Relaxed structures from a DFT study of interstitial Pt in InAl7N8 (Cm)

They can include metastable forms and reference structures, such as a clean host or a free molecule. Learned potentials proposed many of the starting structures, and made any amorphous part.

A periodic cell (Al28In4N32Pt, charge +4), relaxed in r2SCAN with forces of up to 0.19 eV/Å left:
65
Lattice="-5.0701 6.3149 5.4776 5.0701 6.3149 -5.4776 -5.1002 6.3149 -5.4806" pbc="T T T"
Al -0.128 11.253 -8.088
N -0.689 9.523 -7.481
Al -2.519 12.713 -7.271
Al -2.642 15.769 -7.282
Al -2.694 9.578 -7.241
N -0.605 12.747 -7.234
In -5.084 6.319 -5.48
N 1.96 6.353 -5.464
In 0.077 9.462 -5.476
N 2.165 9.477 -5.463
In -5.004 12.634 -5.478
N -2.909 12.667 -5.451
N -2.99 6.291 -5.412
Al 0.021 6.35 -5.434
Al -5.068 9.489 -5.389
N -3.122 9.491 -5.423
N -2.891 15.766 -5.31
N -0.656 7.795 -4.498
Al -2.526 7.895 -4.538
Al 2.571 7.919 -4.501
N -5.728 7.999 -4.458
N -5.725 10.974 -4.464
Al -2.509 11.077 -4.535
N -0.638 11.16 -4.509
Al -2.245 14.142 -4.535
N -5.797 14.313 -4.477
N -5.738 17.228 -4.414
Pt -4.335 15.661 -3.7
Al -0.019 7.882 -2.754
Al -0.03 11.073 -2.76
N -2.939 14.334 -2.79
N -3.19 4.638 -2.741
Al 0.043 4.795 -2.681
N 1.945 4.818 -2.676
N -3.2 7.891 -2.737
N 1.887 7.896 -2.703
Al -5.102 7.957 -2.726
Al -5.105 11.057 -2.733
N -3.204 11.092 -2.746
Al -5.992 14.096 -2.629
N -5.803 9.5 -1.953
Al -2.595 9.498 -1.999
N -0.696 12.649 -1.966
N -0.708 6.331 -1.942
N -0.676 9.482 -1.933
N -0.426 3.179 -1.78
Al -2.569 6.356 -1.815
Al -2.61 12.661 -1.845
Al -2.319 3.163 -1.738
Al -7.654 12.455 -1.717
N -5.733 12.551 -1.747
Al -0.869 9.484 -0.138
Al -5.03 6.289 0.039
N -3.11 6.267 0
In -5.044 9.538 -0.041
N -2.824 9.506 -0.031
Al -2.754 7.846 0.914
Al -2.49 4.717 0.975
N -5.428 7.796 1.029
Al -7.447 11.113 0.966
Al -2.617 11.14 1.004
N -5.598 11.199 1.046
N -3.201 4.712 2.777
Al -4.992 7.886 2.821
N -2.952 7.856 2.826

A periodic cell (Al28In4N32Pt, charge +2), relaxed in r2SCAN with forces of up to 0.21 eV/Å left:
65
Lattice="-5.0701 6.3149 5.4776 5.0701 6.3149 -5.4776 -5.1002 6.3149 -5.4806" pbc="T T T"
Al 0.015 10.996 -8.151
N -0.712 9.43 -7.412
Al -2.6 9.476 -7.3
Al -2.514 12.615 -7.331
N -0.596 12.593 -7.3
Al -2.654 15.739 -7.339
N -2.942 6.347 -5.472
N 2.126 9.414 -5.49
In 0.022 9.453 -5.467
N -3.226 9.562 -5.461
N -2.98 12.651 -5.501
Al -5.078 15.729 -5.45
N -3.145 15.76 -5.485
Al -1.094 6.538 -5.427
Al -0.037 12.612 -5.448
Al -2.552 11.107 -4.571
Al -2.542 14.204 -4.554
Al 2.638 7.892 -4.504
N -5.632 8.026 -4.474
N -5.785 10.93 -4.539
N -0.695 11.152 -4.474
N -5.724 14.277 -4.478
N -0.902 7.957 -4.376
Al -2.781 8.075 -4.423
N -5.581 17.162 -4.42
Al 0.029 4.792 -2.751
N 1.875 7.843 -2.763
Al -5.244 10.948 -2.811
Al -0.003 11.015 -2.764
N -3.144 4.716 -2.703
N 1.934 4.739 -2.73
Al -5.122 7.874 -2.694
Al -0.045 7.882 -2.736
Al -5.093 14.207 -2.742
N -3.152 14.225 -2.732
N -3.238 7.946 -2.625
N -3.216 11.13 -2.605
N -0.72 6.319 -1.989
N -5.86 9.412 -1.984
Al -7.815 12.591 -1.959
N -0.492 12.646 -2.027
N -0.569 3.177 -1.881
N -5.896 12.595 -1.935
Al -2.321 12.75 -1.91
Al -2.478 3.155 -1.841
Al -2.598 6.321 -1.818
Al -2.472 9.46 -1.757
N -0.573 9.476 -1.797
Pt -4.282 11.845 -0.698
Al -0.039 3.182 -0.031
N -3.159 6.286 0.025
In 0.019 6.299 -0.045
In -5.063 9.391 -0.045
N -2.5 12.556 0.045
In -0.062 12.58 0.015
N -2.92 9.421 0.052
Al -2.55 4.702 0.905
N -5.712 11.242 0.946
N -5.743 7.773 0.998
Al -2.494 7.845 0.951
Al -2.354 10.943 1.023
Al -7.732 10.98 0.96
N -3.196 4.674 2.702
Al -5.025 7.933 2.698
N -3.151 7.91 2.735

A periodic cell (Al28In4N32Pt, charge +2, atomic moments summing to 1.6 μB), relaxed in r2SCAN with forces of up to 0.19 eV/Å left:
65
Lattice="-5.0701 6.3149 5.4776 5.0701 6.3149 -5.4776 -5.1002 6.3149 -5.4806" pbc="T T T"
Al -0.007 11.015 -8.141
N -0.722 9.44 -7.428
Al -2.608 9.465 -7.315
Al -2.522 12.621 -7.335
N -0.61 12.608 -7.305
Al -2.633 15.764 -7.333
N -2.955 6.335 -5.459
N 2.545 6.304 -5.453
In 0.024 9.411 -5.483
N 2.132 9.423 -5.481
N -3.223 9.544 -5.506
N -2.97 12.633 -5.511
Al -0.025 12.609 -5.46
Al -5.098 15.732 -5.466
N -3.177 15.739 -5.494
Al -1.127 6.469 -5.25
Al -2.512 11.064 -4.604
Al -2.534 14.192 -4.579
Al 2.675 7.943 -4.485
N -5.606 8.036 -4.461
N -5.777 10.939 -4.522
N -0.647 11.136 -4.51
N -5.744 14.289 -4.485
Al -2.814 8.087 -4.422
N -5.596 17.199 -4.437
N -0.933 7.973 -4.335
N 1.89 7.862 -2.763
Al -5.121 10.957 -2.815
N -3.14 11.028 -2.77
Al 0.014 11.014 -2.782
Al -5.091 14.227 -2.756
N -3.158 14.213 -2.758
N -3.182 4.698 -2.671
N 1.913 4.739 -2.743
Al -0.005 4.76 -2.727
Al -5.112 7.885 -2.676
Al -0.037 7.891 -2.716
N -3.238 7.925 -2.618
N -0.712 6.314 -1.984
N -5.827 9.452 -1.976
N -0.533 12.627 -2.046
Al -2.37 12.665 -2.027
N -0.577 3.15 -1.86
Al -7.743 12.61 -1.933
N -5.805 12.614 -1.887
Al -2.483 3.133 -1.835
Al -2.598 6.311 -1.816
Al -2.467 9.468 -1.811
N -0.564 9.482 -1.801
Pt -4.277 12.002 -0.581
Al -0.031 3.193 -0.027
N -3.152 6.301 0.019
In 0.029 6.303 -0.033
In -5.07 9.431 -0.029
N -2.93 9.465 0.022
In -0.056 12.612 -0.022
Al -2.542 4.723 0.914
Al -2.511 7.86 0.932
N -5.733 7.773 0.983
Al -7.805 10.932 0.99
Al -2.359 10.936 1.035
N -5.876 11.125 1.042
N -3.168 4.705 2.72
Al -5.036 7.913 2.696
N -3.152 7.897 2.727

A periodic cell (Al28In4N32Pt), relaxed in r2SCAN with forces of up to 0.41 eV/Å left:
65
Lattice="-5.0701 6.3149 5.4776 5.0701 6.3149 -5.4776 -5.1002 6.3149 -5.4806" pbc="T T T"
Al 0.074 11.047 -8.121
N -0.812 9.476 -7.484
Al -2.627 15.783 -7.357
Al -2.524 12.615 -7.336
N -0.604 12.623 -7.31
Al -2.699 9.372 -7.135
N 1.661 6.951 -5.807
N -3.086 6.31 -5.475
Al -0.169 6.383 -5.492
In -0.004 9.428 -5.5
N 2.089 9.578 -5.502
In -5.06 12.59 -5.491
N -2.964 12.643 -5.515
Al -0.054 12.624 -5.458
Al -5.057 15.716 -5.494
N -3.145 15.78 -5.528
N -3.238 9.431 -5.38
Al 2.505 8.001 -4.564
Al -2.556 11.049 -4.586
Al -2.536 14.235 -4.614
N -0.783 7.81 -4.455
Al -2.642 7.864 -4.488
N -5.794 7.978 -4.472
N -5.79 10.936 -4.483
N -0.686 11.142 -4.514
N -5.764 14.281 -4.488
N -5.531 17.14 -4.39
N -3.224 11.086 -2.851
N -3.209 14.337 -2.871
N 1.877 7.862 -2.759
Al -0.048 11.064 -2.764
N -3.145 4.742 -2.68
Al -0.039 4.75 -2.73
Al -5.123 7.906 -2.728
N -3.219 7.915 -2.68
Al -0.042 7.871 -2.75
Al -5.127 11.047 -2.747
Al -5.118 14.213 -2.747
N 1.881 4.653 -2.53
N -0.707 6.323 -1.952
N -5.809 9.471 -1.981
N -0.727 12.647 -2.025
Al -2.611 12.776 -2.025
N -5.771 12.632 -1.873
N -0.589 3.139 -1.821
Al -2.498 3.171 -1.842
Al -2.589 6.331 -1.811
Al -2.499 9.488 -1.848
N -0.584 9.473 -1.836
Al -7.66 12.594 -1.818
Pt -3.164 11.295 -0.209
Al -0.074 3.141 0.045
N -3.186 6.276 0.015
In -5.129 9.505 0
In -0.15 12.563 -0.019
N -2.905 9.249 0.076
Al -2.555 4.756 0.949
Al -2.533 7.721 0.979
N -5.736 7.786 0.986
Al -7.701 11.055 0.95
N -5.838 11.192 1.037
Al -2.142 10.374 1.531
N -3.212 4.741 2.739
Al -5.092 7.888 2.729
N -3.189 7.859 2.777

A periodic cell (Al28In4N32Pt, charge +1, atomic moments summing to 0.8 μB), relaxed in r2SCAN with forces of up to 0.20 eV/Å left:
65
Lattice="-5.0701 6.3149 5.4776 5.0701 6.3149 -5.4776 -5.1002 6.3149 -5.4806" pbc="T T T"
Al -0.017 11.005 -8.137
N -0.725 9.428 -7.423
Al -2.613 9.453 -7.327
Al -2.525 12.614 -7.346
N -0.618 12.606 -7.311
Al -2.628 15.772 -7.328
N -2.972 6.327 -5.463
In 0.027 9.375 -5.476
N 2.139 9.423 -5.478
N -3.222 9.537 -5.528
In -5.061 12.61 -5.503
N -2.958 12.625 -5.519
Al -0.021 12.619 -5.468
Al -5.106 15.723 -5.467
N -3.193 15.729 -5.506
N 2.64 6.321 -5.401
Al -1.144 6.445 -5.213
Al -2.501 11.043 -4.618
Al -2.518 14.198 -4.597
Al 2.702 7.953 -4.473
N -5.77 10.941 -4.501
N -0.633 11.131 -4.53
N -5.748 14.278 -4.485
N -5.566 8.049 -4.449
Al -2.853 8.078 -4.428
N -5.581 17.184 -4.433
N -0.974 7.978 -4.314
N 1.908 4.728 -2.755
N 1.893 7.868 -2.759
Al -5.102 10.988 -2.772
N -3.126 10.994 -2.817
Al 0.007 11.015 -2.791
Al -5.097 14.208 -2.75
N -3.152 14.217 -2.787
Al -0.021 4.751 -2.741
Al -5.111 7.895 -2.658
Al -0.042 7.89 -2.717
N -3.203 4.692 -2.649
N -3.242 7.91 -2.609
Al -2.413 12.628 -2.063
N -0.563 12.626 -2.072
N -0.706 6.309 -1.976
N -5.822 9.464 -1.964
N -0.579 3.145 -1.852
Al -7.72 12.604 -1.934
N -5.802 12.602 -1.892
Al -2.485 3.124 -1.837
Al -2.597 6.303 -1.814
Al -2.471 9.466 -1.826
N -0.566 9.48 -1.805
Pt -4.209 12.211 -0.496
Al -0.025 3.202 -0.02
N -3.148 6.292 0.019
N -2.912 9.45 0.01
In -5.044 9.523 -0.025
In -0.083 12.608 -0.04
Al -2.536 4.721 0.92
Al -2.515 7.856 0.924
N -5.714 7.804 0.952
Al -7.842 10.917 1.001
Al -2.364 10.939 1.006
N -5.952 11.104 1.069
N -3.178 4.703 2.718
Al -5.047 7.91 2.682
N -3.16 7.886 2.72

A periodic cell (Al28In4N32Pt, charge +3, atomic moments summing to 0.9 μB), relaxed in r2SCAN with forces of up to 0.11 eV/Å left:
65
Lattice="-5.0701 6.3149 5.4776 5.0701 6.3149 -5.4776 -5.1002 6.3149 -5.4806" pbc="T T T"
Al -0.031 11.213 -8.105
N -0.692 9.509 -7.491
Al -2.507 12.703 -7.284
N -0.6 12.713 -7.26
Al -2.617 15.773 -7.281
Al -2.678 9.578 -7.244
N 1.958 6.358 -5.464
In 0.071 9.459 -5.493
N 2.162 9.475 -5.465
In -4.998 12.643 -5.461
N -2.892 12.672 -5.453
In -5.089 18.922 -5.472
N -2.993 6.295 -5.399
Al 0.014 6.358 -5.436
Al -5.072 9.486 -5.395
N -3.124 9.495 -5.422
N -2.81 15.771 -5.327
N -0.655 7.802 -4.489
Al -2.528 7.9 -4.525
Al 2.577 7.923 -4.506
N -5.721 7.992 -4.464
N -5.727 10.966 -4.468
Al -2.51 11.077 -4.532
N -0.643 11.15 -4.5
Al -2.212 14.143 -4.535
N -5.736 17.202 -4.421
Pt -4.307 15.588 -3.77
N -2.893 14.335 -2.793
N -3.119 4.76 -2.669
Al 0.042 4.812 -2.672
N 1.94 4.816 -2.678
Al -5.091 7.942 -2.727
N -3.193 7.911 -2.726
Al -0.009 7.896 -2.743
N 1.9 7.904 -2.705
Al -5.109 11.064 -2.738
N -3.207 11.111 -2.747
Al -0.03 11.066 -2.749
Al -6.011 14.101 -2.682
N -5.784 9.497 -1.969
Al -2.606 9.518 -1.988
N -0.688 12.645 -1.96
N -0.673 6.358 -1.926
N -0.682 9.485 -1.909
Al -2.338 3.212 -1.756
N -0.437 3.193 -1.781
Al -2.54 6.37 -1.799
N -5.742 12.566 -1.756
Al -2.599 12.677 -1.848
Al -7.665 12.465 -1.708
Al -0.908 9.426 -0.104
N -3.144 6.245 -0.005
Al -5.036 6.265 0.019
N -2.864 9.521 -0.034
In -5.07 9.561 -0.041
Al -2.837 7.825 0.916
Al -2.497 4.724 0.967
N -5.385 7.789 1.024
N -0.9 7.892 0.956
Al -7.461 11.125 1.013
Al -2.61 11.136 1.004
N -5.603 11.219 1.057
N -3.198 4.712 2.78
Al -4.999 7.892 2.838
N -2.994 7.859 2.853

A periodic cell (Al28In4N32Pt, charge -2, atomic moments summing to 1.2 μB), relaxed in r2SCAN with forces of up to 0.35 eV/Å left:
65
Lattice="-5.0701 6.3149 5.4776 5.0701 6.3149 -5.4776 -5.1002 6.3149 -5.4806" pbc="T T T"
Al -0.072 11 -8.093
N -0.764 9.422 -7.444
Al -2.62 9.431 -7.333
Al -2.533 12.602 -7.341
N -0.646 12.602 -7.291
Al -2.62 15.774 -7.333
In 0.065 9.06 -5.516
N 2.213 9.435 -5.466
N -3.223 9.504 -5.532
N -2.915 12.602 -5.506
N -3.222 15.701 -5.533
N -2.933 6.288 -5.423
In -5.024 12.601 -5.421
Al -1.106 6.288 -4.743
Al -2.427 10.985 -4.633
N -0.556 11.026 -4.616
Al -2.427 14.22 -4.634
Al 2.667 7.874 -4.538
N -5.73 10.892 -4.511
N -5.729 14.31 -4.512
N -5.539 8.003 -4.422
Al -2.922 8.032 -4.406
N -5.539 17.201 -4.422
N -1.119 8.011 -4.106
N -3.072 10.951 -2.855
Al 0.025 10.991 -2.85
N -3.072 14.253 -2.855
N 1.904 4.721 -2.756
N 1.904 7.854 -2.755
Al -5.045 10.99 -2.765
Al -5.046 14.215 -2.766
Al -0.028 4.688 -2.654
Al -0.028 7.886 -2.654
Al -5.142 7.889 -2.615
N -3.291 4.695 -2.544
N -3.291 7.879 -2.544
N -5.806 12.602 -2.267
N -0.56 12.602 -2.16
N -5.834 9.468 -1.965
Al -2.434 12.602 -2.015
N -0.692 6.287 -1.907
Al -7.608 12.602 -1.908
Al -2.459 3.125 -1.834
N -0.549 3.075 -1.794
Al -2.61 6.287 -1.762
Al -2.459 9.449 -1.833
N -0.548 9.499 -1.794
Pt -4.403 12.602 -0.62
In -0.091 12.602 -0.11
Al -0.024 3.15 0.004
Al -5.063 6.287 0.014
Al -0.023 9.423 0.004
N -2.857 9.453 0.012
In -5.005 9.829 -0.036
N -2.378 12.602 -0.018
N -3.116 6.286 0.061
Al -2.502 4.7 0.944
N -5.626 7.862 0.862
Al -2.502 7.872 0.944
Al -2.402 11.014 0.939
Al -7.992 10.857 1.071
N -6.189 10.879 1.371
Al -5.045 7.898 2.628
N -3.169 4.705 2.733
N -3.169 7.87 2.733

A periodic cell (Al28In4N32Pt, charge -1, atomic moments summing to 0.6 μB), relaxed in r2SCAN with forces of up to 0.41 eV/Å left:
65
Lattice="-5.0701 6.3149 5.4776 5.0701 6.3149 -5.4776 -5.1002 6.3149 -5.4806" pbc="T T T"
Al -0.054 11.007 -8.106
N -0.771 9.443 -7.454
Al -2.626 9.44 -7.333
Al -2.532 12.602 -7.34
N -0.638 12.601 -7.297
Al -2.625 15.764 -7.332
In 0.071 9.13 -5.529
N 2.212 9.437 -5.455
N -3.217 9.501 -5.52
N -2.922 12.601 -5.506
Al 0.003 12.601 -5.466
N -3.212 15.703 -5.517
N -2.921 6.289 -5.436
In -5.028 12.6 -5.423
Al -1.096 6.296 -4.88
Al -2.444 10.996 -4.626
N -0.573 11.041 -4.591
Al -2.445 14.204 -4.623
Al 2.679 7.893 -4.518
N -5.732 10.903 -4.495
N -5.732 14.301 -4.497
N -5.557 7.997 -4.43
Al -2.871 8.035 -4.411
N -5.554 17.206 -4.43
N -1.04 7.952 -4.162
N 1.891 4.727 -2.759
N 1.891 7.848 -2.758
N -3.076 10.973 -2.83
Al 0.022 10.984 -2.833
N -3.08 14.225 -2.826
Al -5.07 10.981 -2.748
Al -5.075 14.223 -2.75
N -3.26 4.684 -2.574
Al -0.032 4.695 -2.646
Al -5.128 7.88 -2.627
N -3.265 7.888 -2.569
Al -0.033 7.882 -2.643
N -5.856 12.601 -2.194
N -0.545 12.602 -2.116
N -5.84 9.446 -1.975
Al -2.392 12.597 -2.022
N -0.692 6.287 -1.905
Al -7.674 12.601 -1.927
Al -2.467 3.115 -1.816
N -0.559 3.087 -1.795
Al -2.6 6.286 -1.768
Al -2.466 9.456 -1.817
N -0.557 9.489 -1.789
Pt -4.406 12.61 -0.708
In -4.998 9.754 -0.053
In -0.075 12.601 -0.079
Al -0.025 3.158 0.013
Al -0.019 9.417 0.015
N -2.862 9.454 0.023
N -2.486 12.598 0.023
N -3.122 6.287 0.056
Al -2.505 4.706 0.944
N -5.644 7.847 0.887
Al -2.506 7.868 0.943
Al -2.385 10.994 0.963
Al -7.929 10.858 1.063
N -6.095 10.95 1.303
Al -5.048 7.905 2.645
N -3.179 4.691 2.73
N -3.178 7.882 2.729

A periodic cell (Al28In4N32Pt, charge +4), relaxed in r2SCAN with forces of up to 0.17 eV/Å left:
65
Lattice="-5.0701 6.3149 5.4776 5.0701 6.3149 -5.4776 -5.1002 6.3149 -5.4806" pbc="T T T"
Al -0.149 11.262 -8.067
N -0.629 9.473 -7.524
Al -2.615 9.472 -7.301
Al -2.527 12.696 -7.271
Al -2.627 15.787 -7.298
N -0.611 12.749 -7.216
N -2.944 6.301 -5.458
N 1.972 6.337 -5.463
N -3.106 9.473 -5.464
In 0.063 9.473 -5.464
N 2.15 9.473 -5.462
In -5.031 12.609 -5.512
N -2.944 12.644 -5.458
Al 0.037 6.318 -5.414
Al -5.065 9.472 -5.425
N -2.873 15.787 -5.339
Al -2.514 7.891 -4.557
Al -2.513 11.055 -4.557
N -0.64 7.781 -4.509
Al 2.58 7.913 -4.506
N -5.72 7.992 -4.471
N -5.72 10.953 -4.472
N -0.64 11.164 -4.508
Al -2.333 14.126 -4.548
N -5.733 14.307 -4.44
N -5.732 17.267 -4.44
Pt -4.349 15.787 -3.805
N -3.185 4.661 -2.77
N -3.199 7.882 -2.757
Al -0.007 7.871 -2.762
N -3.2 11.063 -2.757
Al -0.008 11.074 -2.761
N -3.185 14.283 -2.771
Al 0.052 4.754 -2.675
N 1.97 4.775 -2.666
Al -5.101 7.942 -2.736
N 1.897 7.891 -2.707
Al -5.101 11.002 -2.736
Al -5.223 13.999 -2.589
N -0.71 6.313 -1.968
Al -2.588 9.473 -2.007
N -0.711 12.631 -1.967
N -5.789 9.472 -1.944
N -0.665 9.472 -1.945
N -0.506 3.157 -1.798
Al -2.573 6.361 -1.821
Al -7.598 12.562 -1.793
Al -2.574 12.583 -1.82
Al -2.38 3.157 -1.744
N -5.681 12.51 -1.738
Al -0.874 9.473 -0.155
N -3.098 6.292 0.014
In -5.024 9.471 -0.025
N -2.797 9.472 -0.021
In -10.102 12.648 -0.033
Al -5.032 6.312 0.064
Al -7.404 11.134 0.929
Al -2.49 4.717 0.972
N -5.558 7.781 1.045
Al -2.624 7.826 1.007
Al -2.624 11.117 1.007
N -5.559 11.164 1.044
N -3.174 4.738 2.771
Al -5.018 7.876 2.803
N -3.099 7.854 2.812

A periodic cell (Al28In4N32Pt, charge +2), relaxed in r2SCAN with forces of up to 0.25 eV/Å left:
65
Lattice="-5.0701 6.3149 5.4776 5.0701 6.3149 -5.4776 -5.1002 6.3149 -5.4806" pbc="T T T"
Al -0.046 11.073 -8.225
Al -2.629 9.527 -7.402
N -0.732 9.506 -7.449
Al -2.501 12.65 -7.32
N -0.568 12.658 -7.291
Al -2.61 15.786 -7.337
N -3.408 9.93 -5.708
N 1.922 6.349 -5.474
In -4.994 6.375 -5.473
In -0.026 9.526 -5.485
N 2.088 9.503 -5.479
N -2.98 12.694 -5.505
N -3.242 15.637 -5.529
Al -0.077 12.681 -5.414
Al 2.536 7.911 -4.54
N -5.761 8.039 -4.481
Pt -2.586 8.655 -4.527
N -5.813 10.997 -4.479
Al -2.546 11.173 -4.501
Al -2.556 14.195 -4.528
N -5.788 14.319 -4.485
N -5.729 17.291 -4.492
N -0.627 7.743 -4.398
N -0.663 11.219 -4.446
Al -1.866 6.451 -3.833
N -3.156 4.781 -2.765
N 1.903 4.811 -2.788
Al 0.017 4.723 -2.715
Al -5.11 7.928 -2.746
N 1.918 7.886 -2.735
Al -5.115 11.071 -2.75
N -3.211 11.101 -2.699
Al -0.015 11.11 -2.7
Al -5.116 14.249 -2.748
N -3.206 14.256 -2.735
N -3.133 7.827 -2.639
Al 0.052 7.954 -2.645
N -0.814 6.328 -2.05
N -5.783 9.498 -1.966
N -0.644 3.18 -1.857
N -0.706 12.666 -1.929
Al -2.531 3.163 -1.844
Al -2.488 9.523 -1.848
N -0.587 9.506 -1.815
Al -7.581 12.627 -1.785
N -5.673 12.663 -1.842
Al -2.588 12.676 -1.832
Al -2.706 6.268 -1.597
Al -5.025 12.625 -0.086
Al -0.175 3.222 -0.015
In 0.017 6.329 -0.024
In -5.064 9.514 -0.011
N -2.965 9.5 0.001
Al -0.081 9.471 0.023
N -7.986 12.396 0.041
N -3.215 6.336 0.136
Al -7.758 10.762 0.842
Al -2.501 11.094 0.912
Al -2.578 4.751 1.011
N -5.752 7.848 1.019
Al -2.554 7.923 0.992
N -5.823 11.24 1.036
N -3.18 4.756 2.795
Al -5.098 7.898 2.764
N -3.182 7.894 2.803

A periodic cell (Al28In4N32Pt), relaxed in r2SCAN with forces of up to 0.24 eV/Å left:
65
Lattice="-5.0701 6.3149 5.4776 5.0701 6.3149 -5.4776 -5.1002 6.3149 -5.4806" pbc="T T T"
Al -0.037 11.074 -8.235
N -0.763 9.553 -7.416
Al -2.644 15.859 -7.381
Al -2.627 9.504 -7.292
Al -2.502 12.623 -7.313
N -0.581 12.663 -7.327
N -3.335 16.193 -5.718
N -3.016 6.39 -5.475
N -3.217 9.377 -5.469
In 0.023 9.518 -5.494
N -2.929 12.372 -5.523
Al -0.054 6.348 -5.425
N 2.121 9.544 -5.405
In -5 12.739 -5.442
N 1.88 6.304 -5.346
N -0.672 7.843 -4.469
Al -2.555 7.895 -4.516
Al 2.516 7.92 -4.502
N -5.781 8.018 -4.486
Al -2.652 10.836 -4.549
N -5.69 10.989 -4.476
N -0.746 11.276 -4.482
N -5.847 14.367 -4.463
N -5.818 17.312 -4.48
Al -1.789 13.108 -4.232
Pt -3.072 15.004 -4.096
N -3.206 4.832 -2.678
Al -0.016 4.796 -2.71
N 1.88 4.756 -2.703
Al -5.109 7.938 -2.747
N -3.192 7.947 -2.718
Al -0.012 7.921 -2.722
N 1.896 7.9 -2.693
Al -5.123 11.066 -2.715
N -3.202 11.06 -2.716
Al -0.025 11.098 -2.746
Al -5.192 14.262 -2.679
N -3.353 14.205 -2.217
N -0.814 12.694 -2.066
N -5.824 9.493 -1.984
Al -2.525 6.372 -1.851
N -0.657 6.367 -1.939
N -0.643 9.52 -1.864
Al -2.498 3.215 -1.788
N -0.569 3.194 -1.808
Al -2.546 9.492 -1.809
Al -7.602 12.645 -1.811
N -5.71 12.624 -1.793
Al -2.693 12.6 -1.666
Al -4.858 6.257 -0.129
Al -0.048 3.172 0.036
N -3.013 6.304 -0.03
In -5.21 9.487 0.009
N -3.038 9.506 -0.002
Al -0.109 9.544 -0.004
In -0.019 12.651 -0.043
Al -2.454 4.79 0.949
Al -2.622 7.917 0.948
N -5.292 7.664 0.974
Al -2.587 11.04 0.988
Al -7.637 11.145 0.951
N -5.76 11.213 1.031
N -3.196 4.832 2.69
N -3.124 7.907 2.811
Al -4.993 7.951 2.789

A periodic cell (Al28In4N32Pt), relaxed in r2SCAN with forces of up to 0.26 eV/Å left:
65
Lattice="-5.0701 6.3149 5.4776 5.0701 6.3149 -5.4776 -5.1002 6.3149 -5.4806" pbc="T T T"
Al -0.058 11.011 -8.281
Al -2.563 9.445 -7.74
N -0.746 9.443 -7.516
Al 2.491 9.444 -7.391
Al -2.56 12.567 -7.306
Al -2.621 15.758 -7.302
N -0.655 12.467 -7.229
N -3.012 6.34 -5.47
N 1.895 6.356 -5.481
In -0.068 9.444 -5.523
N 2.098 9.444 -5.496
N -3.014 12.547 -5.468
N -3.162 15.759 -5.472
Al -0.04 6.377 -5.45
Al -0.042 12.508 -5.449
N -3.255 9.443 -4.831
Al -2.582 14.161 -4.569
N -5.738 14.252 -4.561
N -5.738 17.267 -4.56
Al 2.464 7.87 -4.477
Al -2.536 7.808 -4.388
N -0.663 7.784 -4.422
Al -2.536 11.078 -4.387
N -0.664 11.101 -4.421
Al -5.099 9.444 -4.322
N -5.883 7.821 -4.177
N -5.884 11.066 -4.179
Al -0.055 4.779 -2.884
N 1.91 4.804 -2.899
N -3.248 4.705 -2.772
Al -5.127 14.192 -2.805
N -3.248 14.182 -2.771
Al -0.041 7.865 -2.677
N 1.853 7.854 -2.659
Al -0.042 11.022 -2.676
N -3.22 7.812 -2.587
N -3.22 11.077 -2.586
Al -5.117 7.708 -2.502
Al -5.117 11.179 -2.503
N -0.82 3.129 -2.443
N -0.741 6.267 -1.989
N -5.746 9.444 -2.002
N -0.739 12.621 -1.988
Al -2.612 6.209 -1.819
Al -2.541 9.444 -1.809
N -0.631 9.443 -1.813
Al -7.628 12.634 -1.832
N -5.723 12.737 -1.752
Al -2.611 12.679 -1.817
Pt 0.601 3.13 -1.012
In -0.006 0.134 -0.038
In -0.007 6.124 -0.04
N -3.176 6.218 -0.005
In -5.088 9.445 0.04
N -2.978 9.445 0.009
Al -0.018 9.445 0
Al -2.506 7.803 0.82
Al -2.505 11.086 0.821
N -5.776 7.677 0.861
Al -7.651 11.041 0.908
N -5.776 11.211 0.862
Al -2.607 4.704 1.001
Al -5.126 7.794 2.593
N -3.16 7.771 2.578
N -3.218 4.716 2.819

A periodic cell (Al28In4N32Pt, charge +2), relaxed in r2SCAN with forces of up to 0.35 eV/Å left:
65
Lattice="-5.0701 6.3149 5.4776 5.0701 6.3149 -5.4776 -5.1002 6.3149 -5.4806" pbc="T T T"
Al -0.02 11.048 -8.233
Al -2.327 9.31 -7.979
N -0.591 9.423 -7.496
Al 2.422 9.462 -7.378
Al -2.536 12.591 -7.255
N -0.641 12.574 -7.29
Al -2.652 15.746 -7.279
Pt -3.85 9.848 -6.33
In -5.099 6.337 -5.456
N -2.998 6.31 -5.474
In -0.11 9.448 -5.469
N 2.152 9.433 -5.458
In -5.098 12.531 -5.473
Al -0.075 12.624 -5.46
N -2.985 12.622 -5.422
N -3.219 15.764 -5.447
N -2.779 9.471 -4.899
Al -2.566 14.219 -4.532
N -5.786 14.271 -4.48
N -5.812 17.229 -4.467
Al -2.44 7.724 -4.401
N -0.571 7.71 -4.433
Al 2.354 7.761 -4.432
N -5.948 7.887 -4.385
N -5.946 10.978 -4.379
N -0.595 11.173 -4.419
Al -2.463 11.2 -4.314
N -3.205 4.715 -2.763
Al -0.155 4.789 -2.801
Al -5.057 14.125 -2.764
N 1.824 4.674 -2.75
Al -5.16 7.872 -2.711
N -3.239 7.854 -2.689
Al -0.044 7.856 -2.656
Al -5.156 11.005 -2.697
N -3.18 14.186 -2.726
N 1.838 7.815 -2.628
Al -0.034 11.043 -2.647
N -3.238 11.065 -2.617
N -5.838 9.433 -1.953
N -0.673 3.161 -1.87
N -0.772 6.297 -1.939
N -0.739 12.622 -1.925
Al -2.651 6.267 -1.828
Al -2.549 9.447 -1.847
N -0.639 9.448 -1.809
Al -7.602 12.592 -1.831
N -5.697 12.614 -1.816
Al -2.62 12.637 -1.779
N -3.231 6.258 -0.033
In -5.09 9.434 -0.015
N -2.984 9.416 -0.001
Al -0.061 9.437 0.033
Al -5.134 12.577 -0.001
N -3.219 12.581 0.028
Al -0.919 3.106 0.143
Al -2.551 7.773 0.809
Al -2.568 11.03 0.837
Al -7.663 11.015 0.903
Al -2.712 4.79 1.031
N -5.773 7.767 1
N -5.798 11.129 0.953
N -3.176 7.738 2.602
Al -5.106 7.823 2.722
N -3.227 4.713 2.835
